Simulation summary

When tetragonal Co1 Fe1 Rh6 [P4/mmm] is calculated with DFT (r2SCAN), the iron 3d occupation number per atom is 6.4, the occupied Fe 3d band centre relative to E_F is -3.54 eV, the cobalt 3d occupation number per atom is 7.5, the occupied Co 3d band centre relative to E_F is -3.12 eV, the rhodium 4d occupation number per atom is 8.2 and the occupied Rh 4d band centre relative to E_F is -2.88 eV.
We ran DFT (r2SCAN) on MoMnAs2 [Pmn21] and found that its molybdenum 4d occupation number per atom is 5.5, its occupied Mo 4d band centre relative to E_F is -2.64 eV, its manganese 3d occupation number per atom is 5.6, its occupied Mn 3d band centre relative to E_F is -3.00 eV, its arsenic 4s occupation number per atom is 1.6 and its occupied As 4s band centre relative to E_F is -11.82 eV.
When tetragonal As1 Si1 Ta1 [P4/nmm] is calculated with DFT (r2SCAN), the electronic density of states at the Fermi level N(E_F) is 0.24 per eV per atom.
When monoclinic Ba1 La1 N3 Zr1 [P2₁/m] is calculated with DFT (r2SCAN), the ΔH_f is -1.48 eV per atom.
We ran r2SCAN+U shifted to the HSE06 gap on triclinic Fe3 O10 Sr4 [P1̄] and found that its long-wavelength refractive index is 3.07, its high-frequency dielectric constant is 9.44, its n at 589 nm is 1.88, its double refraction at long wavelengths is 0.745, its birefringence at 589 nm is 1.175 and its direct-transition absorption onset at α = 1 × 10⁴ cm⁻¹ is 0.90 eV.
When rhombohedral Hf3 N2 [R3̄c] is calculated with DFT (r2SCAN), the avg. Bader charge (Hf) is 1.30 e and the avg. Bader charge (N) is -1.96 e.
We ran r2SCAN+rVV10 on monoclinic Br5 Na2 Sb1 [C2] and found that its V/N is 31.2 Å³ per atom.
We ran DFT (r2SCAN) on orthorhombic Ca2 Cu1 Ge3 [Fmmm] and found that its elastic modulus c11 is 174 GPa, its elastic modulus c12 is 16.3 GPa, its elastic modulus c13 is 49.7 GPa, its elastic modulus c22 is 96.4 GPa, its elastic modulus c23 is 15.7 GPa and its elastic modulus c33 is 176 GPa.